Q: What does PBEsol give for CN4Ta5 (P-6m2)?
A: The density of states N(E) averaged over approximately E_F ± 0.4 eV is 0.302 states/eV per atom, the modulus of rigidity (Hill average) is 238.6 GPa, the VRH Young's modulus is 582.9 GPa, the elastic stiffness c11 is 646.0 GPa, the elastic stiffness c12 is 211.7 GPa and the elastic stiffness c13 is 146.9 GPa.

Task: estimate the r2SCAN result for a neutral zirconium vacancy (next to 6 N) in C2N5Zr7 (P-1) (calculated in a cell of 28 atoms).
Answer: density of states N(E) averaged over approximately E_F ± 0.4 eV 0.217 states/eV per atom

Task: estimate the PET-OMat-S (machine-learned potential) result for AgIn5Sb (I4mm).
Answer: average volume per atom 26.2 Å^3/atom

Task: estimate the PBEsol result for Cu4Pt5 (I4/mmm).
Answer: formation energy per atom -0.09 eV/atom

Q: What does PBEsol+DMFT give for the (100) surface of Pd4Sn (Fdd2) (4.8 Å film)?
A: The largest paramagnetic-state d-shell local moment at long times is 0.027 μ_B, the maximum instantaneous local moment of a d shell is 0.663 μ_B and the quasiparticle mass enhancement 1/Z is 1.050.

Q: What does r2SCAN+D3(BJ) give for aluminum chloride (AlCl3) (R-3) (remark: doubtful)?
A: The hole effective mass (harmonic mean over directions) is 3.140 m0.

Q: What does HSE06 give for a neutral carbon interstitial defect in Ba8Bi5Te (I-4) (28-atom cell, chemical potentials of the pure elements) (remark: doubtful: it includes the strain energy of another functional's geometry)?
A: The formation energy E_f is 3.44 eV.

Q: What does LDA give for a neutral silicon vacancy (next to 2 C) in CSi3 (Cmcm) (32-atom cell, C-rich growth conditions) (remark: doubtful: it includes the strain energy of another functional's geometry)?
A: The formation energy E_f is 3.82 eV.

Q: What does PBEsol give for a (100) slab of rubidium uranate (Rb2UO4) (I4/mmm) (thickness t = 6.5 Å)?
A: The γ_surf is 0.60 J/m².

Task: estimate the r2SCAN result for the (100) surface of V2WCr3 (Cmmm) (4.1 Å film).
Answer: γ_surf 3.33 J/m²

Task: estimate the PBEsol result for lanthanum-site calcium in CuLaO3 (Ama2) (1 in every 8 substituted).
Answer: ΔE_sub 3.65 eV

Q: What does r2SCAN give for GaMnNiPd (100) (I-4m2) (thickness t = 9.5 Å)?
A: The magnetization M is 1.16 Bohr magnetons per atom.

Task: estimate the r2SCAN+rVV10 result for Ba5Co5O14 (P-3m1).
Answer: calculated energy gap between occupied and unoccupied states 0.333 eV

Q: What does r2SCAN give for As2GaIn3P2 (P-4m2)?
A: The a is 4.160 angstrom and the c-axis lattice parameter is 23.69 angstrom.

Q: What does optPBE-vdW give for Nb16ZrV (C2/m) (remark: doubtful: it includes the strain energy of another functional's geometry)?
A: The mixing energy relative to Nb8V and Nb8Zr in the I4/mmm structure is 11.69 meV per atom.

Task: estimate the MACE-MPA-0 (machine-learned potential) result for CdS12Ta5 (P3) (dopants on mutually distant sites) (remark: doubtful: it includes the strain energy of another functional's geometry).
Answer: defect–defect interaction energy (negative if attractive) -0.232 eV